Simulation summary

[DFT (r2SCAN)] Tl4In2Cr3Hf3Se16 (P2): D_calc = 6.35 g/cm^3, decomposition energy (negative if stable) = 40 meV atom⁻¹, atomization energy per atom = 3.91 eV atom⁻¹, Fermi-level density of states = 0.28 per eV per atom